DFT results

a-Ga-Zn-O (cation ratio Ga:Zn = 5:1), Ga atom (bonded to 4 O; 3.80 Å from the defect) at an O vacancy (charge 0; the missing O was bonded to 3 Ga; nearest metals Ga at 1.3 Å, Ga at 1.4 Å, Ga at 3.0 Å, Ga at 3.2 Å and Ga at 3.5 Å) by HSE06 on r2SCAN geometries (remark: such values missed their lab check; a learned potential made the glass; includes a lasting rearrangement of the glass) -> ⁷¹Ga quadrupole coupling constant (C_Q) 12.9 MHz
a-Ga-Zn-O (cation ratio Ga:Zn = 2:1), Ga atom (bonded to 4 O; 2.37 Å from the defect) at an O vacancy holding two H (charge +2; as one H on metal and a hydroxyl; the missing O was bonded to 2 Ga and 2 Zn; nearest metals Ga at 1.9 Å, Zn at 1.9 Å, Ga at 2.4 Å, Zn at 2.5 Å and Zn at 3.3 Å) by HSE06 on r2SCAN geometries (remark: such values missed their lab check; a learned potential made the glass) -> ⁷¹Ga quadrupole coupling constant (C_Q) 19.5 MHz
amorphous phase of In-Ga-Zn-O with 2:3:1 cation stoichiometry, Ga atom (bonded to 4 O at 1.84 to 1.92 Å), pristine, quenched model 5 by r²SCAN (remark: such values missed their lab check; a learned potential made the glass) -> ⁷¹Ga quadrupole coupling constant (C_Q) -11.5 MHz, asymmetry ηQ of the quadrupole coupling tensor 0.80
a-In-Ga-O (cation ratio In:Ga = 1:5), Ga atom (bonded to 4 O; 3.53 Å from the defect) at interstitial H (charge -1; as H on metal; nearest metals In at 1.8 Å, Ga at 2.5 Å, Ga at 2.7 Å, Ga at 2.9 Å and Ga at 3.0 Å) by LAK on r2SCAN geometries (remark: such values missed their lab check; a learned potential made the glass; usually not the lowest form at this charge) -> ⁷¹Ga quadrupole coupling constant (C_Q) 12.8 MHz
amorphous Ga-Zn oxide (Ga:Zn = 1:1), Ga atom (bonded to 4 O; 3.85 Å from the defect) at interstitial H (charge -1; as H on metal; nearest metals Zn at 1.7 Å, Ga at 1.8 Å, Zn at 2.6 Å, Ga at 2.7 Å and Zn at 2.7 Å) by HSE06 on r2SCAN geometries (remark: such values missed their lab check; a learned potential made the glass; usually not the lowest form at this charge) -> ⁷¹Ga quadrupole coupling constant (C_Q) 13.5 MHz
amorphous In-Ga-Zn oxide (In:Ga:Zn = 1:3:2), Ga atom (bonded to 4 O; 3.53 Å from the defect) at an O vacancy with one H 2.2 Å away (charge -1; as H on metal; the missing O was bonded to 3 Ga; the metals nearest to the vacant site are Ga at 1.6 Å, Ga at 1.6 Å, Ga at 2.5 Å, Ga at 3.2 Å and Ga at 3.3 Å) by r²SCAN (remark: such values missed their lab check; a learned potential made the glass; metals trap two of the electrons, and in HSE06 such forms are almost never as stable as charge +1) -> ⁷¹Ga quadrupole coupling constant (C_Q) 17.2 MHz, asymmetry ηQ of the quadrupole coupling tensor 0.61
amorphous In-Ga-Zn oxide (In:Ga:Zn = 1:4:1), Ga atom (bonded to 5 O; 2.86 Å from the defect) at an O vacancy holding two H (charge 0; as two H on metals; the missing O was bonded to 1 In, 1 Ga and 1 Zn; nearest metals Zn at 2.1 Å, Ga at 2.2 Å, In at 2.6 Å, Ga at 2.8 Å and Zn at 3.1 Å) by HSE06 on r2SCAN geometries (remark: such values missed their lab check; a learned potential made the glass) -> ⁷¹Ga quadrupole coupling constant (C_Q) -12.7 MHz
amorphous phase of In-Ga-Zn-O with 2:1:2 cation stoichiometry, Ga atom (bonded to 4 O; 3.63 Å from the defect) at an O vacancy (charge +2; the missing O was bonded to 1 In, 1 Ga and 1 Zn; nearest metals Zn at 2.7 Å, Zn at 2.7 Å, Ga at 2.8 Å, In at 3.1 Å and Ga at 3.6 Å) by HSE06 on r2SCAN geometries (remark: such values missed their lab check; a learned potential made the glass; includes a lasting rearrangement of the glass) -> ⁷¹Ga quadrupole coupling constant (C_Q) 19.7 MHz